Task: estimate the r2SCAN+rVV10 result for zincblende Zn$_{0.67}$Mg$_{0.33}$O with 8.33% Be cation substitution (stress-free, one quasi-random Zn28Mg16Be4O48 cell).
Answer: effective coordination of O atoms 3.8 and mean bond length at O sites 1.924 angstrom

Q: What does r2SCAN+rVV10 give for polar orthorhombic (Pca21) Hf0.5Zr0.5O2 with Ce on 6.25% of the cation sites (clamped to the polar phase's (001) plane at -1% biaxial strain, in its own lowest orientation, one quasi-random Hf15Zr15Ce2O64 cell)?
A: The effective coordination of O atoms is 3.4 and the mean bond length at O sites is 2.137 angstrom.

Q: What does r2SCAN+rVV10 give for tetragonal (P42/nmc) Hf0.5Zr0.5O2 with Al on 12.5% of the cation sites and compensating vacancies on 3.12% of the O sites (stress-free, one quasi-random Hf14Zr14Al4O62 cell) (remark: the tetragonal cell is distorted, and is tetragonal only on average)?
A: The effective coordination of O atoms is 3.1 and the mean bond length at O sites is 2.084 angstrom.

Task: estimate the r2SCAN+rVV10 result for antipolar orthorhombic (Pbca) Hf0.5Zr0.5O2 with La on 6.25% of the cation sites and compensating vacancies on 1.56% of the O sites (clamped to the polar phase's (111) plane at -2% biaxial strain, in its own lowest orientation, one quasi-random Hf15Zr15La2O63 cell).
Answer: effective coordination of O atoms 3.4 and mean bond length at O sites 2.130 angstrom

Q: What does r2SCAN+rVV10 give for the P21/c monoclinic phase of Hf$_{0.5}$Zr$_{0.5}$O$_{2}$ with Ge dopants occupying 9.38% of cation sites (stress-free, one quasi-random Zr15Hf14Ge3O64 cell)?
A: The effective coordination of O atoms is 3.2 and the mean bond length at O sites is 2.094 angstrom.

Q: What does r2SCAN+rVV10 give for P21/c Hf$_{0.5}$Zr$_{0.5}$O$_{2}$ with 3.12% of the cations replaced by Ba, charge-balanced by O vacancies at 1.56% site concentration (clamped to the polar phase's (111) plane at +2% biaxial strain, in its own lowest orientation, one quasi-random Zr16Hf15BaO63 cell)?
A: The effective coordination of O atoms is 3.3 and the mean bond length at O sites is 2.129 angstrom.

Q: What does r2SCAN+rVV10 give for polar orthorhombic (Pca21) Hf$_{0.5}$Zr$_{0.5}$O$_{2}$ with Sr on 3.12% of the cation sites and compensating vacancies on 1.56% of the O sites ((001) film at +3% biaxial strain, one quasi-random Zr16Hf15SrO63 cell)?
A: The effective coordination of O atoms is 3.2 and the mean bond length at O sites is 2.148 angstrom.

Task: estimate the r2SCAN+rVV10 result for P21/c Hf$_{0.5}$Zr$_{0.5}$O$_{2}$ with 3.12% of the cations replaced by Sr, charge-balanced by O vacancies at 1.56% site concentration (stress-free, one quasi-random Zr16Hf15SrO63 cell).
Answer: effective coordination of O atoms 3.4 and mean bond length at O sites 2.135 angstrom

Q: What does r2SCAN+rVV10 give for HfO$_{2}$:Gd,Ta (12.5 and 12.5 cat%, respectively) in the monoclinic P21/c phase (stress-free, one quasi-random Hf24Gd4Ta4O64 cell)?
A: The effective coordination of O atoms is 3.3 and the mean bond length at O sites is 2.128 angstrom.

Q: What does r2SCAN+rVV10 give for monoclinic (P21/c) HfO2 with Sc on 9.38% of the cation sites and P on 9.38% of the cation sites (stress-free, one quasi-random Hf26Sc3P3O64 cell)?
A: The effective coordination of O atoms is 2.8 and the mean bond length at O sites is 2.008 angstrom.

Task: estimate the r2SCAN+rVV10 result for ZrO$_{2}$:Ge,Ti (3.12 and 3.12 cat%, respectively) in the monoclinic P21/c phase (stress-free, one quasi-random Zr30GeTiO64 cell).
Answer: effective coordination of O atoms 3.3 and mean bond length at O sites 2.125 angstrom

Task: estimate the r2SCAN+rVV10 result for the polar Pca2₁ phase of ZrO$_{2}$ with 6.25 cat.% La and 6.25 cat.% Nb ((001) film at +2% biaxial strain, one quasi-random Zr28La2Nb2O64 cell).
Answer: effective coordination of O atoms 3.2 and mean bond length at O sites 2.148 angstrom

Q: What does r2SCAN+rVV10 give for P21/c Hf$_{0.5}$Zr$_{0.5}$O$_{2}$ with 12.5% of the cations replaced by Al, charge-balanced by O vacancies at 3.12% site concentration (clamped to the polar phase's (001) plane at 0% biaxial strain, in its own lowest orientation, one quasi-random Hf14Zr14Al4O62 cell)?
A: The effective coordination of O atoms is 3.2 and the mean bond length at O sites is 2.089 angstrom.

Task: estimate the r2SCAN+rVV10 result for antipolar orthorhombic (Pbca) HfO2 with Y on 3.12% of the cation sites and Nb on 3.12% of the cation sites (stress-free, one quasi-random Hf30YNbO64 cell).
Answer: effective coordination of O atoms 3.4 and mean bond length at O sites 2.131 angstrom

Q: What does r2SCAN+rVV10 give for ZrO$_{2}$:La,W (6.25 and 3.12 cat%, respectively) in the monoclinic P21/c phase (stress-free, one quasi-random Zr29La2WO64 cell)?
A: The effective coordination of O atoms is 3.3 and the mean bond length at O sites is 2.141 angstrom.

Task: estimate the r2SCAN+rVV10 result for polar orthorhombic (Pca21) Hf$_{0.5}$Zr$_{0.5}$O$_{2}$ with Ca on 3.12% of the cation sites and compensating vacancies on 1.56% of the O sites (clamped to the polar phase's (111) plane at 0% biaxial strain, in its own lowest orientation, one quasi-random Zr16Hf15CaO63 cell).
Answer: effective coordination of O atoms 3.4 and mean bond length at O sites 2.137 angstrom

Task: estimate the r2SCAN+rVV10 result for P21/c-phase ZrO$_{2}$ with 3.12% of cation sites Ga, 3.12% of cation sites Sc and 1.56% of O sites vacant to compensate charge (stress-free, one quasi-random Zr30GaScO63 cell).
Answer: effective coordination of O atoms 3.4 and mean bond length at O sites 2.135 angstrom

Task: estimate the r2SCAN+rVV10 result for polar orthorhombic (Pca21) Hf$_{0.5}$Zr$_{0.5}$O$_{2}$ with Al on 6.25% of the cation sites and compensating vacancies on 1.56% of the O sites ((111) film at 0% biaxial strain, one quasi-random Hf15Zr15Al2O63 cell).
Answer: effective coordination of O atoms 3.3 and mean bond length at O sites 2.113 angstrom

Q: What does r2SCAN+rVV10 give for HfO$_{2}$:Al,Nb (3.12 and 3.12 cat%, respectively) in the monoclinic P21/c phase (stress-free, one quasi-random Hf30AlNbO64 cell)?
A: The effective coordination of O atoms is 3.4 and the mean bond length at O sites is 2.116 angstrom.

Task: estimate the r2SCAN+rVV10 result for B1-phase ZnO with Na occupying 25% and Ga occupying 25% of cation sites (stress-free, one quasi-random Zn24Na12Ga12O48 cell).
Answer: effective coordination of O atoms 5.3 and mean bond length at O sites 2.103 angstrom

Q: What does r2SCAN+rVV10 give for Zn-doped antipolar orthorhombic Pbca Hf$_{0.5}$Zr$_{0.5}$O$_{2}$ with 9.38% Zn on the cation sites and 4.69% charge-compensating O vacancies on the O sites (stress-free, one quasi-random Zr15Hf14Zn3O61 cell)?
A: The effective coordination of O atoms is 3.4 and the mean bond length at O sites is 2.126 angstrom.

Q: What does r2SCAN+rVV10 give for wurtzite AlN alloyed with Mg at 4.17% of the metal sites and O at 4.17% of the non-metal sites (stress-free, one quasi-random Al46Mg2N46O2 cell)?
A: The effective coordination of O atoms is 3.8 and the mean bond length at O sites is 1.926 angstrom.

Task: estimate the r2SCAN+rVV10 result for Li/B co-substituted wurtzite ZnO with cation-site fractions of 16.7% Li and 16.7% B (stress-free, one quasi-random Zn32Li8B8O48 cell).
Answer: effective coordination of O atoms 2.5 and mean bond length at O sites 1.658 angstrom

Q: What does r2SCAN+rVV10 give for ZrO$_{2}$:Al,V (6.25 and 6.25 cat%, respectively) in the monoclinic P21/c phase (stress-free, one quasi-random Zr28Al2V2O64 cell)?
A: The effective coordination of O atoms is 3.1 and the mean bond length at O sites is 2.078 angstrom.

Task: estimate the r2SCAN+rVV10 result for layered hexagonal (held flat) ZnO with Li on 25% of the cation sites and Sc on 25% of the cation sites (stress-free, one quasi-random Zn24Li12Sc12O48 cell).
Answer: effective coordination of O atoms 4.4 and mean bond length at O sites 2.036 angstrom

Task: estimate the r2SCAN+rVV10 result for nonpolar orthorhombic Pbcn Hf$_{0.5}$Zr$_{0.5}$O$_{2}$ co-doped with 6.25% Y on the cation sublattice and 3.12% F on the anion sublattice (stress-free, one quasi-random Hf15Zr15Y2O62F2 cell).
Answer: effective coordination of O atoms 2.9, mean bond length at O sites 2.091 angstrom, effective coordination of F atoms 2.9 and mean bond length at F sites 2.224 angstrom

Q: What does r2SCAN+rVV10 give for non-polar orthorhombic (Pbcn) Hf0.5Zr0.5O2 with Ti on 6.25% of the cation sites (clamped to the polar phase's (001) plane at -2% biaxial strain, in its own lowest orientation, one quasi-random Hf15Zr15Ti2O64 cell)?
A: The effective coordination of O atoms is 2.9 and the mean bond length at O sites is 2.072 angstrom.

Q: What does r2SCAN+rVV10 give for ZrO$_{2}$:Si,Ce (6.25 and 6.25 cat%, respectively) in the monoclinic P21/c phase (stress-free, one quasi-random Zr28Si2Ce2O64 cell) (remark: the monoclinic phase is strongly distorted)?
A: The effective coordination of O atoms is 3.0 and the mean bond length at O sites is 2.084 angstrom.

Q: What does r2SCAN+rVV10 give for Al,Ti-codoped polar orthorhombic (Pca2_1) ZrO$_{2}$ with Al on 12.5% and Ti on 6.25% of the cation sites and compensating vacancies on 3.12% of the O sites (stress-free, one quasi-random Zr26Al4Ti2O62 cell)?
A: The effective coordination of O atoms is 3.0 and the mean bond length at O sites is 2.069 angstrom.